Calculated properties

[r²SCAN+U, quasi-harmonic to first order] quadruple perovskite LaMn₃Cr₄O₁₂: r2SCAN+U mean linear CTE at 300 K = 5.3 ppm/°C, average linear CTE (300–1000 K, r2SCAN+U) = 6.8 ppm/°C, thermodynamic Grüneisen parameter at 300 K from r2SCAN with a Hubbard U correction = 1.12, r2SCAN+U thermal pressure coefficient at 300 K = 3.35 MPa/K
[r²SCAN+U, quasi-harmonic to first order] nickel manganese oxide (Ni₂Mn₃O₈) in C2/m: r2SCAN+U mean linear CTE at 300 K = 6.4 ppm/°C, average linear CTE (300–1000 K, r2SCAN+U) = 8.2 ppm/°C, thermodynamic Grüneisen parameter at 300 K from r2SCAN with a Hubbard U correction = 0.94, r2SCAN+U thermal pressure coefficient at 300 K = 2.76 MPa/K
[r²SCAN+U, quasi-harmonic to first order] Mg2MnWO6 in R3: r2SCAN+U mean linear CTE at 300 K = 10.0 ppm/°C, average linear CTE (300–1000 K, r2SCAN+U) = 11.7 ppm/°C, thermodynamic Grüneisen parameter at 300 K from r2SCAN with a Hubbard U correction = 1.50, r2SCAN+U thermal pressure coefficient at 300 K = 4.27 MPa/K